Task: estimate the RPBE//rev-vdW-DF2 result for CH₂CH adsorbed on the Rh(111) surface precovered with 4.0 × 10^14 C atoms/cm² (A = 1.01 nm²) (remark: the same calculation in rev-vdW-DF2 missed its lab check on clean surfaces).
Answer: formation energy (against CH4(g) and H2(g)) 2.70 eV and change in adsorption energy from the clean surface (positive if weaker) 0.29 eV

Q: What does r2SCAN ΔSCF give for an In atom (neighbours O at 2.09, 2.17, 2.21 and 2.30 Å; H at 1.80 Å; nearest metal Zn at 3.01 Å; 1.8 Å from the defect) at interstitial H (charge -1; as H on metal; nearest metals In at 1.8 Å, Zn at 2.2 Å, Zn at 2.9 Å, Zn at 2.9 Å and Ga at 3.1 Å) in a-InGaZnO (In:Ga:Zn = 1:3:2) (remark: not checked against measurements; a learned potential made the glass; usually not the lowest form at this charge; includes a lasting rearrangement of the glass; without the cell's charged background, about 0.2 eV higher per unit of positive charge)?
A: The core-level In 3d binding-energy shift (relative to its element's mean in the defect-free film) is 0.17 eV.

Task: estimate the r2SCAN+rVV10 result for ZrO₂:In (6.25 cat%) in the monoclinic P21/c phase with compensating V_O on 1.56% of sites (fully relaxed Zr₃₀In₂O₆₃ supercell, one special quasi-random structure) (remark: not checked against measurements).
Answer: mean optical permittivity 4.83

Q: What does one-shot HSE06 on r2SCAN+rVV10 orbitals and geometries give for an unsupported ultrathin film of rutile-phase TiO₂ (P42/mnm) consisting of 6 cation planes parallel to (101) (cell: 2×1, cell area: 50 Å², HCl uptake: 2 per face per cell) (remark: not checked against measurements)?
A: The surface energy (mean of both faces, relative to the crystal and free HCl at 0 K) is 0.2 J/m2 and the energy change from the bare film (per HCl taken up, negative if favorable) is -1.410 eV.

Q: What does ωB97M-V without VV10//ωB97X-D3(BJ) give for gaseous Ga(EtCp) (name: (ethylcyclopentadienyl)gallium)?
A: The dipole moment is 0.34 D.

Q: What does rev-vdW-DF2 give for *MoO₂F → *MoOF + *O over Mo(321) (remark: this method puts whole depositions too far uphill)?
A: The reaction energy (each species adsorbed separately) is -0.37 eV.

Task: estimate the r²SCAN result for Bi_W at the unstable stacking fault along the 1/2[11̄1] slip path on (110) in cubic W [Im3̄m, no. 229].
Answer: Bader charge of Bi (on the site nearest the fault plane) -0.25 e, distance from Bi to its nearest atom (on the site nearest the fault plane) 2.811 Å, Bader charge of Bi (far from the fault) -0.25 e, distance from Bi to its nearest atom (far from the fault) 2.825 Å and relaxation volume (far from the fault) 6.3 Å³

Task: estimate the DD-RSH-CAM result for P_W in monoclinic WO₃ (tungsten oxide) [P2₁/c, no. 14].
Answer: distance from the P atom to its nearest neighbour, O (charge +3) 1.48 Å, displacement of the P atom from the lattice site (charge +3) 0.76 Å, distance from the P atom to its nearest neighbour, O (charge +2) 1.46 Å, displacement of the P atom from the lattice site (charge +2) 0.75 Å, distance from the P atom to its nearest neighbour, O (charge -1) 1.49 Å and displacement of the P atom from the lattice site (charge -1) 0.51 Å

Task: estimate the DD-r2SCAN result for Ti_C in diamond (C) (ground-state configuration in each charge state).
Answer: lowest principal value of the elastic dipole (positive if it expands the crystal) (charge +1, Fermi level at the valence band top) 15.0 eV, middle principal value of the elastic dipole (positive if it expands the crystal) (charge +1, Fermi level at the valence band top) 38.6 eV and highest principal value of the elastic dipole (positive if it expands the crystal) (charge +1, Fermi level at the valence band top) 45.7 eV

Q: What does r2SCAN+rVV10 give for a 6-atom cobalt cluster supported on bare β-Si₃N₄(0001) (minimum-energy configuration found, non-reacted with the surface) (remark: this method missed its lab check; an atom lies within the surface; the surface is metastable, as it has a lower form)?
A: The energy to detach one atom as an isolated adatom is -0.10 eV.

Task: estimate the transition-state theory on ωB97M-V//r2SCAN+rVV10 result for the reaction O-SiCl3* + NH3 → O-SiCl2(NH2)* + HCl (co-reactant's ligand exchange; following O-H* + SiCl4 → O-SiCl3* + HCl; the grafted Si is bonded to one O of the surface) on α-cristobalite SiO2(101) with 4.9 single silanols per nm² (1.63 nm² cell) (remark: r2SCAN+rVV10 missed its lab check on barriers; the products lie above the transition state).
Answer: log10 of the rate constant of crossing the barrier in s⁻¹ (from the adsorbed state, 300 °C) 8.5 and log10 of the rate constant of crossing the barrier in s⁻¹ (from the adsorbed state, 400 °C) 9.3

Q: What does r²SCAN give for the B_Si-Va_Ge complex in zinc blende Si₀.₅Ge₀.₅ (ordered alloy, total magnetic moment 1 μB for q = 0 and 0 μB for q = -1) (remark: the same atoms are lower as another defect; the spin is unsure; such energies were too low in their lab check)?
A: The vertical emission energy if radiative (electron capture at charge 0) is 0.25 eV and the vertical photoionization energy (hole release from charge 0) is 0.53 eV.

Q: What does HSE06 (relaxed in HSE06) + transition-state theory with r2SCAN prefactors give for hydrogen interstitial defect in amorphous In-Ga-Zn oxide of metal composition In:Ga:Zn = 1:4:1 (sample average) (remark: a learned potential made the glass; the activation energy is too high, to judge by measurements)?
A: The log10 of the defect's diffusivity in cm²/s (at 100 °C, Fermi level at the conduction band minimum, with trapping at charge -1) is -20.1, the log10 of the defect's diffusivity in cm²/s (at 200 °C, Fermi level at the conduction band minimum, with trapping at charge -1) is -16.2, the log10 of the defect's diffusivity in cm²/s (at 300 °C, Fermi level at the conduction band minimum, with trapping at charge -1) is -13.6 and the log10 of the defect's diffusivity in cm²/s (at 400 °C, Fermi level at the conduction band minimum, with trapping at charge -1) is -11.8.

Q: What does r2SCAN ΔSCF give for an O atom (neighbours Ga at 1.80 Å (which has 4 O), Zn at 1.95 Å (4 O), Ga at 1.95 Å (5 O)) in low-density amorphous InGaZnO₄ (5.24 g/cm³) (defect-free, melt-quenched sample 2) (remark: not checked against measurements; a learned potential made the glass)?
A: The core-level O 1s binding-energy shift (relative to its element's mean in the defect-free film) is 0.22 eV.

Task: estimate the HSE06 on r2SCAN geometries result for an In atom (bonded to 5 O at 2.04 to 2.22 Å) in amorphous In-Ga-Zn oxide (In:Ga:Zn = 2:1:1) (defect-free, quenched sample 2) (remark: such values missed their lab check, which had only other elements; a learned potential made the glass).
Answer: quadrupole coupling C_Q of ¹¹⁵In 270 MHz

Q: What does ωB97X-D3(BJ) give for the gas-phase NbF₅ + AlH₃ ligand-exchange product complex before dissociation into NbHF₄ and AlH₂F (calculated as a singlet)?
A: The Al-F distance (bond that the reaction forms) is 1.65 Å and the Al-F Mayer bond order (bond that the reaction forms) is 1.11.

Task: estimate the r²SCAN result for an In atom (bonded to 5 O; 2.13 Å from the defect) at an O vacancy (charge +2; the missing O was bonded to 3 In and 1 Zn; nearest metals In at 2.1 Å, Zn at 2.5 Å, In at 2.6 Å, In at 2.6 Å and In at 3.5 Å) in In-Zn-O in the amorphous phase (In:Zn at. ratio 1:1) (remark: not checked against measurements; a learned potential made the glass; includes a lasting rearrangement of the glass; without the cell's charged background, about 0.2 eV higher per unit of positive charge; with the core hole its sign may differ).
Answer: initial-state In 1s binding-energy shift (relative to its element's mean in the defect-free film) -0.60 eV and initial-state In 1s binding-energy shift (relative to the same atom without the defect) -0.46 eV

Q: What does B2GP-PLYP-D3(BJ)//ωB97X-D3(BJ) give for the gas-phase dissociative electron attachment e⁻ + In(NH2)3 → In(NH2)2⁻ + NH2 (remark: not checked against measurements)?
A: The thermochemical threshold energy at 0 K is 1.18 eV.

Q: What does r2SCAN+rVV10 give for a free-standing (010) slab of polar orthorhombic (Pca21) HfO₂ with 6 cation layers (polarization along c, HF adsorbed on both sides, 2 per side per 26 Å² surface cell) (remark: not checked against measurements)?
A: The mean bond length in cation layer 1 (counted from the surface, mean of both faces) is 2.102 Å, the mean bond length in cation layer 2 (counted from the surface, mean of both faces) is 2.132 Å and the mean bond length in cation layer 3 (counted from the surface, mean of both faces) is 2.131 Å.

Task: estimate the r2SCAN+rVV10 result for H adsorbed on clean Cu(111), coverage 1.5 nm⁻² (cell area 0.66 nm²).
Answer: number of broken back bonds in the cell 0.0

Task: estimate the r2SCAN+rVV10 result for the reaction Mg(NMe2)* + Cl* + HNMe2(g) → Mg(NMe2)2* + HCl(g) at a top Mg atom (originally bonded to 5 Cl) on MgCl₂ (101̄4) surface (cell area 1.56 nm²) (remark: not checked against measurements).
Answer: reaction energy of the ligand's uptake 1.33 eV

Q: What does r2SCAN+rVV10 give for wurtzite AlN with 33.3% Gd on the cation sublattice ((0001) layer biaxially strained by -1%, one Al₃₂Gd₁₆N₄₈ quasirandom cell, no configurational averaging) (remark: not checked against measurements)?
A: The longitudinal sound speed along c at open circuit is 6.99 km/s.

Task: estimate the r²SCAN result for interstitial Ar in cubic Y2O3 [Ia-3] (remark: this charge state isn't settled).
Answer: Bader charge of the Ar atom (defect charge -1) -0.06 e and Bader charge of the Ar atom (defect charge -2) -0.06 e

Task: estimate the HSE06-D3(BJ)//r2SCAN+rVV10 result for the ligand transfer F* + TiCl4 → Cl* + TiFCl3, which hands Cl to a top La atom (originally bonded to 9 F) on LaF3(0001) (1.33 nm² cell) (remark: not checked against measurements; other bonds change too).
Answer: reaction energy (from the separated reactants to the separated products) -0.44 eV, reaction energy (from the separated reactants to the adsorbed products, before desorption) -1.78 eV and desorption energy of the gaseous product 1.33 eV

Q: What does DD-PBE0 on HSE06 geometries give for the Va_N-Hᵢ complex in h-BN (at the measured lattice, charge +1, spin 1/2, about Cs symmetry, nucleus: B with 1 H at 1.22 Å and 2 N at 1.42 Å, 2.77 Å from the atom with the most spin) (remark: this charge is never the stable one)?
A: The isotropic ¹¹B hyperfine coupling a is 84.6 MHz, the axial ¹¹B hyperfine coupling b (A∥ = a + 2b) is 9.21 MHz, the quadrupole coupling eQVzz/h of ¹¹B is 4.12 MHz and the net spin on the atom (in its Voronoi cell) is 0.058 electrons.

Task: estimate the B3LYP-D4/C-PCM result for Si(OH)₂F–OH in an aqueous environment (starting structure, before any attack on the bond at the dash).
Answer: Si-O distance (bond to the leaving group) 1.617 Å

Task: estimate the r²SCAN result for an O atom (bonded to 3 In and 1 Ga; to 2 In and 1 Ga without the defect; 3.10 Å from the defect) at an O vacancy holding one H (charge +1; as H on metal; the missing O was bonded to 4 In; nearest metals In at 2.0 Å, In at 2.1 Å, In at 2.2 Å, In at 2.8 Å and In at 3.7 Å) in a-InGaZnO (In:Ga:Zn = 4:1:1) (remark: not checked against measurements; a learned potential made the glass; without the cell's charged background, about 0.2 eV higher per unit of positive charge; with the core hole its sign may differ).
Answer: initial-state O 1s binding-energy shift (relative to its element's mean in the defect-free film) 0.21 eV and initial-state O 1s binding-energy shift (relative to the same atom without the defect) 0.05 eV

Task: estimate the CCSD(T)//ωB97X-D3(BJ) result for the gas-phase dissociative ionization e⁻ + MgH(iPr) → MgH + iPr⁺ + 2 e⁻ (remark: not checked against measurements).
Answer: thermochemical threshold energy at 0 K 9.64 eV

Task: estimate the transition-state theory on r2SCAN-D4//PBE0-D3(BJ) result for the gas-phase reaction GaH2(OEt) → GaH3 + MeCHO (remark: not checked against measurements; the saddle lies below the separated products).
Answer: log10 of the high-pressure rate constant in s⁻¹ (200 °C) 0.8, log10 of the high-pressure rate constant in s⁻¹ (300 °C) 3.0 and log10 of the high-pressure rate constant in s⁻¹ (400 °C) 4.5

Task: estimate the ωB97M-V/SMD//B3LYP-D4 result for the aqueous cleavage of the Ge-Si bond of GeF3-SiH3 (a cluster model of SiGe) by HF (3 further explicit waters, etchant at 1 mol/L, associative path) (remark: this method missed its lab check; ωB97M-V's barriers for Ge and SiGe are far above those from measured etch rates).
Answer: Gibbs energy barrier at 25 °C (largest rise from the reactants or any minimum reached first) 180.7 kJ/mol, log10 of the Eyring rate per bond in s⁻¹ (25 °C, 1 mol/L of etchant) -18.9 and log10 of the second-order Eyring rate constant per bond in L mol⁻¹ s⁻¹ (25 °C, dilute limit) -18.9

Q: What does DLPNO-CCSD(T)/CBS//B3LYP-D4 plus ωB97M-V/SMD solvation with no outer waters give for the aqueous half-reaction [SbF(OH)5]⁻ + 2 H⁺ + 2 e⁻ ⇌ [SbF(OH)3]⁻ + 2 H2O (remark: the same calculation in ωB97M-V/SMD missed its lab check; the method's mean absolute error on like measurements is 0.29 V)?
A: The standard reduction potential vs SHE is 0.40 V.

Task: estimate the r2SCAN+rVV10 result for the reaction O-H* + SiH(NMe2)3 → O-SiH(NMe2)2* + HNMe2 (first ligand exchange) on Si(100)-(2×1) with one Si–OH and one Si–H on every dimer (same-side OH ordering along the row) (simulation cell of area 1.18 nm²).
Answer: length of the new Si-O bond in the product 1.63 Å